First-principles data

According to r²SCAN, the 197Au Mössbauer spectrum of AsAuSb [#198] has an electric quadrupole splitting at the gold nucleus of 0.00 mm/s, a principal EFG component Vzz at the Au site of -0.033 ×10²¹ V/m² and an EFG asymmetry parameter η at the Au site of 0.00.
At the r²SCAN level, the 197Au Mössbauer spectrum of AlAuSrZn2 [#44] shows an electric quadrupole splitting at the gold nucleus of 0.93 mm/s, a principal EFG component Vzz at the Au site of 8.67 ×10²¹ V/m² and an EFG asymmetry parameter η at the Au site of 0.23.
At the r²SCAN level, the 197Au Mössbauer spectrum of Y2CrAuC [P4/mmm] shows an electric quadrupole splitting at the gold nucleus of 1.77 mm/s, a principal EFG component Vzz at the Au site of 16.7 ×10²¹ V/m² and an EFG asymmetry parameter η at the Au site of 0.00.
According to r²SCAN, the 193Ir Mössbauer spectrum of Ga2Ir2LaMg [#164] has an electric quadrupole splitting at the iridium nucleus of 2.55 mm/s, a principal EFG component Vzz at the Ir site of 16.5 ×10²¹ V/m² and an EFG asymmetry parameter η at the Ir site of 0.00.
According to r²SCAN, the 193Ir Mössbauer spectrum of IrNi4Pt5 [#123] has an electric quadrupole splitting at the iridium nucleus of 0.24 mm/s, a principal EFG component Vzz at the Ir site of 1.53 ×10²¹ V/m² and an EFG asymmetry parameter η at the Ir site of 0.00.
At the r²SCAN level, the 197Au Mössbauer spectrum of Au3CaIn2 [#191] shows an electric quadrupole splitting at the gold nucleus of 0.67 mm/s, a principal EFG component Vzz at the Au site of 5.95 ×10²¹ V/m² and an EFG asymmetry parameter η at the Au site of 0.64.
According to r²SCAN, the 193Ir Mössbauer spectrum of Ir2OSc6 [#14] has an electric quadrupole splitting at the iridium nucleus of -3.15 mm/s, a principal EFG component Vzz at the Ir site of -19.0 ×10²¹ V/m² and an EFG asymmetry parameter η at the Ir site of 0.68.
According to r²SCAN, the 193Ir Mössbauer spectrum of CoRuIr [Cmcm] has an electric quadrupole splitting at the iridium nucleus of 0.40 mm/s, a principal EFG component Vzz at the Ir site of 2.58 ×10²¹ V/m² and an EFG asymmetry parameter η at the Ir site of 0.26.
According to r²SCAN, the 197Au Mössbauer spectrum of AuBa3Pd8 [#160] has an electric quadrupole splitting at the gold nucleus of -0.56 mm/s, a principal EFG component Vzz at the Au site of -5.32 ×10²¹ V/m² and an EFG asymmetry parameter η at the Au site of 0.00.
At the r²SCAN level, the 197Au Mössbauer spectrum of CaAu2F8 [I422] shows an electric quadrupole splitting at the gold nucleus of -2.64 mm/s, a principal EFG component Vzz at the Au site of -24.9 ×10²¹ V/m² and an EFG asymmetry parameter η at the Au site of 0.03.
At the r²SCAN level, the 193Ir Mössbauer spectrum of Ir2Sc3Zn [#65] shows an electric quadrupole splitting at the iridium nucleus of -0.40 mm/s, a principal EFG component Vzz at the Ir site of -2.61 ×10²¹ V/m² and an EFG asymmetry parameter η at the Ir site of 0.03.
At the r²SCAN level, the 197Au Mössbauer spectrum of La2Pd4AuZn3 [P-4m2] shows an electric quadrupole splitting at the gold nucleus of 0.00 mm/s, a principal EFG component Vzz at the Au site of 0.016 ×10²¹ V/m² and an EFG asymmetry parameter η at the Au site of 0.00.
At the r²SCAN level, the 197Au Mössbauer spectrum of AuC2La2 [#15] shows an electric quadrupole splitting at the gold nucleus of 1.34 mm/s, a principal EFG component Vzz at the Au site of 11.6 ×10²¹ V/m² and an EFG asymmetry parameter η at the Au site of 0.74.
At the r²SCAN level, the 193Ir Mössbauer spectrum of CoIrLa6Pt2 [#146] shows an electric quadrupole splitting at the iridium nucleus of 0.04 mm/s, a principal EFG component Vzz at the Ir site of 0.25 ×10²¹ V/m² and an EFG asymmetry parameter η at the Ir site of 0.00.
At the r²SCAN+rVV10 level, the 197Au Mössbauer spectrum of Ba5AuP [P21/m] shows an electric quadrupole splitting at the gold nucleus of -1.58 mm/s, a principal EFG component Vzz at the Au site of -14.8 ×10²¹ V/m² and an EFG asymmetry parameter η at the Au site of 0.24.
At the r²SCAN level, the 193Ir Mössbauer spectrum of Fe2IrPt5 [Pbam] shows an electric quadrupole splitting at the iridium nucleus of -0.91 mm/s, a principal EFG component Vzz at the Ir site of -5.84 ×10²¹ V/m² and an EFG asymmetry parameter η at the Ir site of 0.20.